Simulation summary

Task: estimate the PET-OMat-S (machine-learned potential) result for tetragonal Ni1 Ru2 W1 (space group P4/mmm).
Answer: lowest optical phonon at the zone centre (negative if imaginary) 104.6 cm⁻¹

Q: What does PET-OMat-S (machine-learned potential) give for tetragonal Ga1 Mn2 Si1 (space group P4/mmm)?
A: The lowest optical phonon at the zone centre (negative if imaginary) is 120.1 cm⁻¹.